With DFT (r2SCAN), we obtain for Pt2PdNi6 (P42/mnm) a ΔHf of -0.06 eV/atom.
With hybrid DFT (HSE06), we obtain for orthorhombic potassium silver antimonide K₂AgSb (Cmcm) a ΔHf of -0.47 eV/atom.